First-principles data

crystal, symmetry, theory, max. thickness-shear k² [%], "largest thin-film piezoelectric coefficient e_31,f [C/m2]", maximum energy harvesting figure of merit [GPa]
ferroelectric Sn2P2S6, -, r²SCAN, 16.1, 0.77, 1.6
trigonal Mg1 S14 Si2 Y6, P3, r²SCAN, 20.7, 1.65, 13.0
rhombohedral Mg4 Se1 Te3, R3m, r2SCAN+rVV10 and r2SCAN, 2.1, 0.18, 0.48
cubic Al3 Ga1 N4, P-43m, r²SCAN, 1.5, 0.46, 2.9
sulvanite-type Cu3VTe4, -, r2SCAN+rVV10 and r2SCAN, 0.8, 0.14, 0.2
tetragonal Hg1 Mg1 P4 Si2, I-4, r²SCAN, 0.7, 0.23, 0.5
triclinic Ba1 Bi1 La1 Ni1 O6, P1, r2SCAN+U and HSE06, 1.8, 0.37, 0.74
Lu2Ti2O7, P21, r²SCAN, 0.8, 0.47, 0.81
orthorhombic Cu1 S3 Sn1 Y1, Ama2, r²SCAN, 3.9, 0.22, 0.32
Cu2ZnSiTeS3, Cm, r²SCAN, 0.2, 0.08, 0.1
rhombohedral Mg1 Se1, R3m, r2SCAN+rVV10 and r2SCAN, 5.5, 0.36, 2.1
GaAlSe3, Cc, r2SCAN+rVV10 and r2SCAN, 0.5, 0.15, 0.28
orthorhombic Ca1 O2 Zn1, Pna21, r²SCAN, 80.2, 4.18, 80.7
tetragonal Al1 Cu1 Mg2 Se4, I-42m, r²SCAN, 2.1, 0.21, 0.7
tetragonal Ge1 Mn1 O6 Sn1, P42nm, r2SCAN+U and HSE06, 0.1, 0.11, 0.09
orthorhombic Cu3 S2 Se2 Ta1, Cmm2, r²SCAN, 1.4, 0.15, 0.38
monoclinic Cd1 P1 Sb1, C2, r2SCAN+rVV10 and r2SCAN, 1.4, 0.77, 3.5
rhombohedral F3 Mo1 Na3 O3, R3, r²SCAN, 2.9, 0.17, 0.53
orthorhombic Be1 Te2 Zn1, Pmc21, r2SCAN+rVV10 and r2SCAN, 0.2, 0.08, 0.08
In2AlAsSe3, Cm, r2SCAN+rVV10 and r2SCAN, 2.6, 0.24, 0.63
monoclinic Cr1 Li1 O7 P2, P21, r2SCAN+U and HSE06, 1.3, 0.24, 1.1
tetragonal As1 Cr1 O6 Sn1, P42nm, r2SCAN+U and HSE06, 0.0, 0.06, 0.04
La15GdO24, C2, r2SCAN and HSE06, 0.0, 0.03, 0
Sn3(PO4)F3, R3, r²SCAN, 27.2, 0.87, 4.0